Simulation summary

Compound & Space group & Method & Result \\
\hline
Sn2PtS3Se3 & P3m1 & DFT (LDA) & hole effective mass (harmonic mean over directions) 1.212 m_0 \\
Zn$_{3}$InAlTe$_{6}$ & No. 146 & DFT-HSE06 & calculated lowest direct band-gap energy E$_{dir}$ 1.933 eV; hole effective mass (harmonic mean over directions) 0.388 m_0 \\